Calculated properties

Compound & Case & Functional & Remark & Infrared intensity (per cell, summed over both in-plane directions) [km/mol] \\
\hline
adsorbate-free Si(001)-(2x1) & band of the Ge-H stretch of GeH bonded to three Si (one mode per cell) at the reacting site after the step AsH3(g) → AsH2* + H* (at neighbouring atoms of two dimers in one row (bare Ge and bare Ge)), A_cell = 2.4 nm² & PBEsol & not checked against measurements; the product may have lower forms; rough, from few k-points & 20 \\